compound & space group & system & theory & remark & electron affinity χ [eV] \\
\hline
ScOCl & - & sheet & PBEsol & - & 4.0 \\
In2Ga4Te5Se & - & neutral Te vacancy (site 5 of 5) in a sheet, 36-atom cell & PBEsol & doubtful & 3.8 \\
CsTlTeSe2 & C2/m & (010) surface, 10.7 Å film & r2SCAN & - & 2.9 \\
Mg2RuH6 & Fm-3m & (111)-oriented surface, 3.8 Å film & TASK & - & 0.8 \\